First-principles data

When TS2 for cleavage of the Si–N bond of Si(NH2)F2–N(SiH3)2 (silicon nitride cluster model) by aqueous HF (3 further explicit waters, etchant at 1 mol/L, associative path; at this point: Si-O forms) is calculated with B3LYP-D4/C-PCM, the length of the Si–N bond to the leaving group is 1.730 Å, the magnitude of the unstable-mode frequency is 83 1/cm, the internuclear distance of the nascent Si–O bond is 2.931 Å and the ∠(forming bond, bond to LG) is 174 degrees. When SiH3SiH2SiH2(ads) → SiH3SiH2(ads) + SiH2(ads) on CoSi2(111) with Si termination is calculated with r2SCAN+rVV10//rev-vdW-DF2 (remark: the same calculation in rev-vdW-DF2 missed its lab check; a pose with a barely broken bond is lower), the activation energy from the adsorbed reactant is 0.15 eV.